Computed values

| Crystal | Space group | Case | Functional | Remark | Result |
|---|---|---|---|---|---|
| PdTeSe (010) surface | P2$_1$/m | slab thickness = 11.7 Å | r²SCAN+SOC | - | DOS within ~0.2 eV of E$_F$ 0.459 states/eV per atom |
| In6AlSb7 | R3 | neutral Sb interstitial, 42-atom cell, from the pure elements | DFT-r2SCAN | - | formation energy E$_f$ 2.8 eV |
| NaCl-type AmP | - | - | DFT-r2SCAN | - | DOS within ~0.4 eV of E$_F$ 2.034 states/eV per atom; DOS spin polarization near E$_F$ 96.01 %; maximum atom-resolved spin moment 5.950 Bohr magnetons |
| NaHgPO$_4$ | Cmcm | - | GAM | - | calculated width of the largest electronic gap close to E$_F$ 1.845 eV; calculated gap between the highest occupied and lowest unoccupied levels 1.845 eV |
| NaLiZnO$_2$ (100) surface | C2/m | slab thickness = 15.8 Å | HISS | doubtful: it includes the strain energy of another functional's geometry | surface energy γ 0.5 J/m² |
| NaCdSbS$_3$ | C2/c | neutral vacancy on the Cd sublattice (site 1 of 2), 24 atoms per supercell | r²SCAN+SOC | - | calculated width of the largest electronic gap close to E$_F$ 1.389 eV; calculated gap between the highest occupied and lowest unoccupied levels 0.000 eV |
| Ag4Al | I4/m | (110) surface, 9.0 Å film | EAM (force field) | - | surface energy γ 1.1 J/m² |
| FeNiSe4 | C2/m | sheet, 2 layers | PBEsol+SOC | - | calculated energy band gap 0.0 eV |
| ZrNbSn$_2$Se$_8$ | Pm | - | r²SCAN+D3(BJ) | - | mass per unit volume 5.668 g cm⁻³; mean distance to the closest neighbouring atom 2.637 Å; a 6.718 Å; unit cell dimension b 3.738 Å; c 12.29 Å; lattice angle β of the conventional cell 90.05 deg |
| Ti6Sn2O | P-3m1 | (0001) surface, 14.2 Å film | SevenNet-l3i5 (machine-learned potential) | - | surface energy γ 1.2 J/m² |
| Hf2Au3 | P4/nmm | - | DFT-HSE06 | - | calculated energy band gap 0.0 eV |
| Ti3MoCo2Si3 | Amm2 | (010) surface, 5.4 Å film | SevenNet-l3i5 (machine-learned potential) | - | surface energy γ 2.4 J/m² |
| Zr$_4$AlAs (101) surface | P4/mcc | slab thickness = 6.3 Å | DFT-r2SCAN | - | surface energy γ 1.8 J/m² |
| Co$_4$Pd | R-3m | - | optPBE-vdW | - | DOS within ~0.2 eV of E$_F$ 0.980 states/eV per atom; DOS spin polarization near E$_F$ -66.89 %; maximum atom-resolved spin moment 1.704 Bohr magnetons |
| CaPd$_4$In$_2$ | - | film, in (100) orientation,, ≈8-Å-thick layer with the outermost In substituted by Pb, indices in the ordered crystal's lattice basis | DFT-PBEsol | doubtful | DOS within ~0.2 eV of E$_F$ 0.595 states/eV per atom |
| Li8ZnCdN4 | P2/m | - | TASK | - | m$_e$* 0.54 m_0 |
| Lu$_5$Sn$_3$O | Fmmm | neutral vacancy on the Lu sublattice (site 1 of 3), relative to the pure elements, supercell of 36 atoms | SOGGA | doubtful: it includes the strain energy of another functional's geometry | formation energy E$_f$ 2.2 eV |
| TiWMo2Si8 | P4/mmm | substitutional Ag impurity at the Mo site, substituted fraction x = 1/8 | PET-OMat-S (machine-learned potential) | - | energy of substitution 3.9 eV |
| BaAg2Bi2 | P-1 | Zn substituting for Ag (6-fold site), 1 in 12 | MACE-MPA-0 (machine-learned potential) | - | energy of substitution 0.0 eV |
| In3AsS2 | Immm | (010) surface, 11.1 Å film | DFT-PBEsol | doubtful | DOS within ~0.2 eV of E$_F$ 0.220 states/eV per atom |
| ScNiZn$_4$ | Pmma | - | DFT-PBEsol | - | DOS within ~0.4 eV of E$_F$ 0.496 states/eV per atom |
| YB$_6$ | Pm-3m | substitutional Cl on the B site, 1 out of 24 | DFT-r2SCAN | - | DOS within ~0.4 eV of E$_F$ 0.134 states/eV per atom |
| Sr$_2$Zn$_3$SnGe$_4$ | P-4m2 | neutral Zn on the Ge site (site 1 of 3), 30 atoms per supercell | GAM | - | DOS within ~0.4 eV of E$_F$ 0.309 states/eV per atom |
| Mn$_3$Fe$_3$Ga$_2$ | Pmmm | - | DFT-PBEsol | - | DOS within ~0.4 eV of E$_F$ 0.896 states/eV per atom; DOS spin polarization near E$_F$ 13.82 %; maximum atom-resolved spin moment 2.017 Bohr magnetons |
| cubic CsCdCl$_3$ | - | neutral vacancy on the Cs sublattice, 35 atoms per supercell | DFT-HSE06 | doubtful | total spin moment per cell 0.250 Bohr magnetons; maximum atom-resolved spin moment 0.010 Bohr magnetons |
| UCu2As2 | P-3m1 | (11-20) surface, 6.0 Å film | rVV10 | - | DOS within ~0.2 eV of E$_F$ 0.719 states/eV per atom; DOS spin polarization near E$_F$ 92.78 %; maximum atom-resolved spin moment 2.123 Bohr magnetons |
| Hf$_5$CoZn$_4$ (110) surface | P4/mmm | slab thickness = 4.6 Å | DFT-PBEsol | - | surface energy γ 1.9 J/m² |
| MgYAu$_2$Zn$_2$ | P-3m1 | substitutional Ga on the Zn site, 1 out of 12 | DFT-r2SCAN | - | DOS within ~0.4 eV of E$_F$ 0.430 states/eV per atom |
| ordered PtTe$_{1.5}$Se$_{0.5}$ | Pmc2$_1$ | - | DFT-PBEsol | - | E$_{form}$ -0.4 eV per atom |
| HfSn3S4Se4 | P3m1 | neutral Hf-on-Sn antisite (site 1 of 3), 36-atom cell | r²SCAN+D3(BJ) | - | mean outward displacement of first-shell atoms from the defect site -0.026 Å; maximum atomic displacement in the host lattice 0.110 Å |
| ordered Hf$_{0.5}$Zr$_{0.5}$SeTe | Pm | neutral Se on the Te site (site 1 of 4), relative to the pure elements, supercell of 24 atoms | rVV10 | - | formation energy E$_f$ -0.7 eV |
| Cs$_3$AuGe$_4$ (100) surface | Pmmn | slab thickness = 10.7 Å | r²SCAN+D3(BJ)-ATM | - | surface energy γ 0.4 J/m² |